{"compound": "InGaZnO4 (amorphous, quench rate = 270 K/ps)", "system": "O atom (bonded to 2 In, 1 Ga and 1 Zn; to 2 In and 1 Ga without the defect; 2.79 Å from the defect) at an O vacancy holding one H (charge -1; as H on metal; the missing O was bonded to 1 In, 1 Ga and 1 Zn; nearest metals Zn at 1.6 Å, In at 2.0 Å, Ga at 2.5 Å, Zn at 3.1 Å and Zn at 3.5 Å)", "method": "DFT-r2SCAN", "remark": "such values missed their lab check; a learned potential made the glass; it may ionize in a larger cell; metals trap two of the electrons, and in HSE06 such forms are almost never as stable as charge +1; includes a lasting rearrangement of the glass", "oxygen-17 quadrupolar coupling C_Q [MHz]": 3.87, "quadrupolar asymmetry": 0.47}